First-principles data

formula; symmetry; functional; result
YRuAl11; P-1; LDA; average DOS within approximately ±0.4 eV of the Fermi level 0.415 states/eV per atom
Pb7Se2Te5; P-1; HSE06; "calculated widest band gap in the vicinity of the Fermi level 0.967 eV; calculated occupied-unoccupied gap 0.967 eV"